Computed values

| crystal | system | functional | remark | result |
|---|---|---|---|---|
| a-InGaZnO4 (low density, 5.24 g/cc) | O atom (bonded to 2 In and 1 Zn; to 2 In, 1 Ga and 1 Zn without the defect; 2.72 Å from the defect) at an O vacancy (charge +2; the missing O was bonded to 1 In, 1 Ga and 1 Zn; nearest metals Ga at 2.1 Å, In at 2.4 Å, Zn at 2.4 Å, Zn at 2.8 Å and In at 3.2 Å) | LAK on r²SCAN geometries | such values missed their lab check; a learned potential made the glass | quadrupole coupling C_Q of ¹⁷O 5.55 MHz |
| amorphous indium gallium zinc oxide with an atomic ratio of In:Ga:Zn = 4:2:3 | O atom (bonded to 2 In, 2 Ga and 1 Zn at 1.83 to 2.57 Å), quenched sample no. 5, free of defects | LAK on r²SCAN geometries | such values missed their lab check; a learned potential made the glass | quadrupole coupling C_Q of ¹⁷O -2.42 MHz |
| amorphous indium gallium zinc oxide with an atomic ratio of In:Ga:Zn = 2:1:2 | O atom (bonded to 3 In; 3.08 Å from the defect) at interstitial H (charge +1; as a hydroxyl; nearest metals In at 2.5 Å, In at 2.7 Å, In at 2.8 Å, Zn at 2.8 Å and In at 2.9 Å) | r2SCAN | such values missed their lab check; a learned potential made the glass; includes a lasting rearrangement of the glass; the sign means little, as η is near 1 | quadrupole coupling C_Q of ¹⁷O 4.10 MHz; field-gradient asymmetry η 0.95 |
| indium gallium oxide (amorphous, 1 In per 2 Ga) | O atom (bonded to 2 In and 2 Ga; to 1 In and 2 Ga without the defect; 3.10 Å from the defect) at an O vacancy holding one H (charge +1; as H on metal; the missing O was bonded to 2 In and 1 Ga; nearest metals Ga at 1.9 Å, In at 2.2 Å, In at 2.4 Å, Ga at 3.0 Å and Ga at 3.4 Å) | r2SCAN | such values missed their lab check; a learned potential made the glass | quadrupole coupling C_Q of ¹⁷O 4.22 MHz; field-gradient asymmetry η 0.56 |
| amorphous In-Ga-Zn oxide (In:Ga:Zn = 1:3:2) | O atom (bonded to 1 In, 1 Ga and 1 Zn; 2.56 Å from the defect) at an O vacancy holding one H (charge -1; as H on metal; the missing O was bonded to 1 In and 3 Ga; nearest metals Ga at 1.8 Å, Ga at 2.2 Å, In at 2.2 Å, Ga at 2.4 Å and Ga at 3.0 Å) | HSE06 on r²SCAN geometries | such values missed their lab check; a learned potential made the glass; metals trap two of the electrons, and in HSE06 such forms are almost never as stable as charge +1; includes a lasting rearrangement of the glass | quadrupole coupling C_Q of ¹⁷O 3.96 MHz |
| amorphous In-Zn oxide (In:Zn = 1:1) | O atom (bonded to 4 In; 2.72 Å from the defect) at an O vacancy (charge +2; the missing O was bonded to 4 In; nearest metals In at 2.1 Å, In at 2.3 Å, In at 2.3 Å, In at 2.6 Å and Zn at 3.0 Å) | HSE06 on r²SCAN geometries | such values missed their lab check; a learned potential made the glass | quadrupole coupling C_Q of ¹⁷O 2.21 MHz |
| amorphous indium gallium zinc oxide with an atomic ratio of In:Ga:Zn = 1:4:1 | O atom (bonded to 1 In and 2 Ga; 3.65 Å from the defect) at interstitial H (charge -1; as a hydroxyl; nearest metals Ga at 2.4 Å, Zn at 2.6 Å, In at 2.8 Å, In at 2.9 Å and Ga at 3.2 Å) | HSE06 on r²SCAN geometries | such values missed their lab check; a learned potential made the glass; metals trap two of the electrons, and in HSE06 such forms are almost never as stable as charge +1 | quadrupole coupling C_Q of ¹⁷O 4.81 MHz |
| amorphous indium gallium zinc oxide with an atomic ratio of In:Ga:Zn = 1:1:4 | O atom (bonded to 4 Zn at 1.95 to 2.01 Å), quenched sample no. 1, free of defects | r2SCAN | such values missed their lab check; a learned potential made the glass; the sign means little, as η is near 1 | quadrupole coupling C_Q of ¹⁷O 2.46 MHz; field-gradient asymmetry η 0.94 |
| amorphous indium gallium zinc oxide with an atomic ratio of In:Ga:Zn = 10:1:1 | O atom (bonded to 4 In at 2.07 to 2.41 Å), quenched sample no. 4, free of defects | HSE06 on r²SCAN geometries | such values missed their lab check; a learned potential made the glass | quadrupole coupling C_Q of ¹⁷O -1.56 MHz |
| amorphous Ga2O3 | O atom (bonded to 3 Ga at 1.86 to 1.97 Å), defect-free, quenched sample 2 | r²SCAN with semicore states | such values missed their lab check; a learned potential made the glass | quadrupole coupling C_Q of ¹⁷O 6.11 MHz |